Task: estimate the PET-MAD-S 1.6 (machine-learned potential) result for a MgZnTe2(11-20) slab (No. 156) (t_film = 6.6 Å).
Answer: surface energy 0.3 J/m²

Task: estimate the DFT-PBE result for Cd6S3TeSe2 (No. 157).
Answer: mean electron mass 0.08 electron masses

Task: estimate the optB88-vdW result for Mg8SnSi2Ge (No. 139).
Answer: energy of formation -0.2 eV per atom

Task: estimate the HSE06@PBE result for a zinc-blende SiGe(110) slab (d_slab = 3.9 Å, hydrogen termination).
Answer: theoretical smallest direct gap 2.862 eV